tetragonal In4CuNi [P4/mmm]
functional: PET-OMat-S (machine-learned potential)
bulk elastic modulus: 61 GPa

hexagonal NiRh2Mo3 [P-6m2]
functional: SevenNet-0 (machine-learned potential)
bulk elastic modulus: 211 GPa

trigonal PtPdSr2O6 [P312]
functional: DFT (PBEsol)
bulk elastic modulus: 98 GPa

tetragonal PtNiTi2Ge2 [P-4m2]
functional: DFT (PBEsol)
bulk elastic modulus: 163 GPa

Mn2InB2 [Cmmm]
functional: hybrid DFT (HSE06)
bulk elastic modulus: 213 GPa

hexagonal ScHfB4 [P6/mmm], superlattice with 1/1 periodicity
functional: PET-OMAD-S (machine-learned potential)
bulk elastic modulus: 200 GPa

monoclinic ordered Sr3As0.5P1.5 [Cm]
functional: DFT (PBEsol)
bulk elastic modulus: 38 GPa

Pd2Si [Immm]
functional: DFT (PBEsol)
bulk elastic modulus: 188 GPa

monoclinic Ac4N2Se2O [Cm]
functional: DFT (r2SCAN)
bulk elastic modulus: 50 GPa

trigonal Cu3Ca2 [P-3m1]
functional: PET-MAD-S 1.6 (machine-learned potential)
bulk elastic modulus: 39 GPa

cubic AlIrFeHf [F-43m]
functional: MACE-MPA-0 (machine-learned potential)
bulk elastic modulus: 181 GPa

Pt2CuAl [Pmmm]
functional: DFT (PBEsol)
bulk elastic modulus: 221 GPa

orthorhombic Bi6Cd4O13 [Amm2]
functional: MACE-MPA-0 (machine-learned potential)
bulk elastic modulus: 57 GPa

orthorhombic AuRb3I2 [Immm]
functional: DFT (PBEsol)
bulk elastic modulus: 11 GPa

orthorhombic Y2ZnMg3Si4 [Fmmm]
functional: DFT (PBEsol)
bulk elastic modulus: 78 GPa

cubic GaPtZrLi [F-43m]
functional: DFT (PBEsol)
bulk elastic modulus: 143 GPa

orthorhombic ZnCdMg2Te2Se2 [Pmm2]
functional: PET-MAD-S 1.6 (machine-learned potential)
bulk elastic modulus: 44 GPa

monoclinic Ti4Sc2C3 [C2/m]
functional: DFT (PBEsol)
bulk elastic modulus: 117 GPa

cubic RhCuMnHf [F-43m]
functional: hybrid DFT (HSE06)
bulk elastic modulus: 146 GPa

hexagonal WTa2N3 [P-62c]
functional: hybrid DFT (HSE06)
bulk elastic modulus: 342 GPa

rhombohedral KHSe [R3m]
functional: MACE-MPA-0 (machine-learned potential)
bulk elastic modulus: 17 GPa

hexagonal Al3AuLa3Si2 [P-62m]
functional: DFT (PBEsol)
bulk elastic modulus: 80 GPa

cubic Li2KSb [Fm-3m]
functional: PET-OMat-S (machine-learned potential)
bulk elastic modulus: 25 GPa

Cd4ZnS5 [I-4m2]
functional: Stillinger-Weber (force field)
bulk elastic modulus: 66 GPa

hexagonal ZnPtNb [P-6m2]
functional: PET-MAD-S 1.6 (machine-learned potential)
bulk elastic modulus: 187 GPa

CsTaTeO6 [P312]
functional: DFT (PBEsol)
bulk elastic modulus: 52 GPa

tetragonal Pt4Mn [I4/m]
functional: hybrid DFT (HSE06)
remark: not the ground state
bulk elastic modulus: 221 GPa

hexagonal ScCsTe2 [P6_3/mmc]
functional: BEEF-vdW
bulk elastic modulus: 27 GPa

monoclinic AuAgZr10 [C2/m]
functional: DFT (r2SCAN)
bulk elastic modulus: 100 GPa

Cu2CdGeS2Se2 [Fmm2]
functional: hybrid DFT (HSE06)
bulk elastic modulus: 65 GPa

rhombohedral AlRbC2O6 [R-3]
functional: DFT (PBEsol)
bulk elastic modulus: 65 GPa

tetragonal SnPt2Ti2Si [P-4m2]
functional: DFT (PBEsol)
bulk elastic modulus: 165 GPa